r2SCAN+rVV10 run on K4NaTe3 in I4/m finished: formation energy = -1.19 eV/atom
DFT (r2SCAN) run on Co2NiSi in Fm-3m finished: magnetic moment = 0.82 μB per atom
r2SCAN+U run on CuFeInO4 in Cm finished: maximum local magnetic moment = 3.83 μ_B, magnetisation μ_0M = 0.00 T
hybrid DFT (HSE06) run on Sr3Sn2O7 in Cmcm finished: formation energy = -2.37 eV/atom
r2SCAN+U run on Ba2CoO4 in C2/m finished: formation energy = -2.23 eV/atom
r2SCAN+rVV10 run on Y(BH4)Br2 in I222 finished: formation energy with respect to competing phases = 29 meV/atom
DFT (r2SCAN) run on Ti2CP in P6_3/mmc finished: mean atomic volume = 12.6 Å³ per atom
r2SCAN+U run on Fr3Ni2Cl7 in Cmmm finished: formation energy = -1.65 eV/atom
DFT (r2SCAN) run on EuPt2Al2 in P4/nmm finished: formation energy = -1.12 eV/atom
r2SCAN+U+rVV10 run on FeNbI6 in P-31m (remark: the magnetic order is undecided) finished: magnetic moment = 0.00 μB per atom
r2SCAN+rVV10 run on (C3H7ON)(CH4ON2)3 in P-1 finished: magnetic moment = 0.00 μB per atom
r2SCAN+rVV10 with independent particles and HSE06's gap, where absorption reaches 1 per μm run on Tl2InBr3 in Cmcm, gap: HSE06, wavelength: 490, thickness: 500 finished: absorption onset (α = 1 μm⁻¹) = 2.36 eV
r2SCAN+rVV10 run on Ni2CoSe3 in P6_3/mcm finished: mass density = 7.27 g/cm³, formation energy with respect to competing phases = 47 meV/atom, cohesive energy E_c = 4.12 eV/atom, density of states at the Fermi energy = 0.36 per eV per atom
DFT (r2SCAN) run on Sr2MnOsO6 in I-4 finished: mean atomic volume = 12.0 Å³ per atom
DFT (r2SCAN) run on UNpTi in P-6m2 finished: maximum local magnetic moment = 2.04 μ_B, magnetisation μ_0M = 0.00 T, magnitude of the spin polarisation of the Fermi-level density of states = 0.0 %
DFT (PBE) run on Li3NbO4 in Pmn2_1 finished: formation energy = -2.44 eV/atom
DFT (r2SCAN) run on chalcopyrite CuGaS2 in I-42d, metal: Li finished: reduction limit V_red (vs. Li) = 1.92 V, gravimetric lithium storage capacity in the initial reduction step = 136 mAh/g
DFT (r2SCAN) run on KPt3Cu2 in P6/mmm finished: formation energy = -0.17 eV/atom
DFT (r2SCAN) run on Li14Si3O13 in C2 finished: formation energy = -2.45 eV/atom
r2SCAN+rVV10 run on Cs4Au2O in Pmma finished: formation energy = -0.62 eV/atom
r2SCAN+rVV10 run on BaPb2Cl6 in P31c finished: formation energy = -1.98 eV/atom
DFT (PBE) run on Eu4Ti3O10 in I4/mmm finished: magnetic moment = 1.63 μB per atom
HSE06+D3 run on LaBiO2Te in Cmcm finished: magnetic moment = 0.00 μB per atom
hybrid DFT (HSE06) run on TlVCl3 in P6_3/mmc finished: maximum local magnetic moment = 2.44 μ_B, magnetisation μ_0M = 0.00 T, energetic preference for ferromagnetism over the lowest-lying alternative ordering = -116 meV per magnetic atom